DFT results

dried amorphous SiO2 surface with strained, exposed Si and a free OH density of 1.4 nm⁻², surface Si atom (bonded to 4 O, and to Cl of the adsorbate; 1.1 Å below the adsorbate-free surface's top heavy atom) beside intact adsorbed HfCp2Cl2, surface concentration Γ = 0.69 nm⁻² by r2SCAN ΔSCF on r2SCAN+rVV10 geometries (remark: its lab check passed, but had no case like this; one small patch, and a learned potential made the glass; the surface is metastable, as it has a lower form) → core-level Si 2p3/2 binding energy (from the vacuum level of the adsorbate-free surface, calibrated to one measured line) 109.10 eV, core-level Si 2p3/2 binding-energy shift (relative to the substrate's own line) 0.29 eV, initial-state part of the Si 2p3/2 shift (relative to the substrate's own line) 0.78 eV, final-state (screening) part of the Si 2p3/2 shift (relative to the substrate's own line) -0.49 eV